Computed values

Calculations on the O atom (of those within 4 Å) whose 1s level changes most at an O vacancy holding one H (charge +1) in amorphous indium gallium zinc oxide with an atomic ratio of In:Ga:Zn = 1:2:1 with HSE06 ΔSCF on r2SCAN geometries (remark: not checked against measurements; a learned potential made the glass; without the cell's charged background, about 0.2 eV higher per unit of positive charge; some sites include a lasting rearrangement of the glass) yield an average O 1s binding energy shift of 24 sites with respect to the O average in the defect-free film of 0.26 eV, a lowest O 1s core-level shift among 24 sites, relative to the mean O 1s binding energy of the defect-free film of -0.92 eV, an O 1s BE shift vs. the defect-free film's O mean (highest of 24 sites) of 1.16 eV, an average O 1s binding energy of the 5 sites bonded to 2 Ga and 1 Zn minus the average for O in the defect-free film of 0.28 eV, an average O 1s binding energy of the 3 sites bonded to 2 In and 1 Ga minus the average for O in the defect-free film of 0.11 eV and a mean O 1s core-level binding-energy shift over the 3 sites bonded to 1 In, 1 Ga and 1 Zn (relative to the O mean in the defect-free film) of 0.27 eV.
With r2SCAN ΔSCF, we obtain for an O atom (neighbours Ga at 1.88 Å (which has 4 O), Ga at 2.09 Å (5 O), In at 2.15 Å (5 O)) in amorphous indium gallium zinc oxide with an atomic ratio of In:Ga:Zn = 3:1:1 (defect-free, quenched sample 6) (remark: not checked against measurements; a learned potential made the glass) an O 1s XPS binding energy shift vs. the mean over O atoms in the defect-free film of -0.33 eV.